{"compound": "4H-silicon carbide", "system": "nearest-neighbor Nᵢ–Nᵢ pair, 4H polytype, charge -1, spin 1/2, about C1 symmetry, nucleus: Si with 4 C at 1.84 to 1.89 Å, 2.52 Å from the atom with the most spin", "method": "HSE06", "remark": "this charge is never the stable one", "net spin on the atom (in its Voronoi cell) [electrons]": 0.041, "net s spin on the atom (in its PAW sphere) [electrons]": 0.010, "net p spin on the atom (in its PAW sphere) [electrons]": 0.026, "net d spin on the atom (in its PAW sphere) [electrons]": 0.003}
{"compound": "beta-silicon nitride", "system": "Auᵢ, charge 0, spin 1/2, about C3h symmetry, nucleus: Si with 4 N at 1.73 to 1.74 Å, 3.96 Å from the atom with the most spin, mean of 6 alike", "method": "r2SCAN on HSE06 geometries", "net spin on the atom (in its Voronoi cell) [electrons]": 0.002}
{"compound": "diamond cubic silicon", "system": "Cu_Si, charge -2, spin 1/2, about Cs symmetry, nucleus: Si with 1 Cu at 2.31 Å and 3 Si at 2.34 to 2.37 Å, with the most spin", "method": "HSE06", "net spin on the atom (in its Voronoi cell) [electrons]": 0.236, "net s spin on the atom (in its PAW sphere) [electrons]": 0.028, "net p spin on the atom (in its PAW sphere) [electrons]": 0.087}
{"compound": "α-quartz silica", "system": "Agᵢ, charge 0, spin 1/2, about C2 symmetry, nucleus: Si with 4 O at 1.63 to 1.71 Å and 1 Ag at 2.46 Å, 2.46 Å from the atom with the most spin", "method": "HSE06", "remark": "this charge is never the stable one", "net spin on the atom (in its Voronoi cell) [electrons]": 0.177, "net s spin on the atom (in its PAW sphere) [electrons]": 0.023, "net p spin on the atom (in its PAW sphere) [electrons]": 0.038, "net d spin on the atom (in its PAW sphere) [electrons]": 0.017}